Calculated properties

hydroxylated hexagonal La₂O₃(0001) (rearranged, surface OH) with 3.3 HF/nm² adsorbed (cell area 1.20 nm²) was studied in r2SCAN+rVV10 (remark: a rebuilt layer, which a real surface needn't reach; from a provisional projection), where its mean ICOHP in the starting surface of the oxygen–lanthanum back bonds that remain intact, surface O subsequently bonded to 1 added H equals -2.97 eV and its ⟨ICOHP⟩ of intact O–La backbonds, after modification, surface O with 1 added H equals -2.32 eV.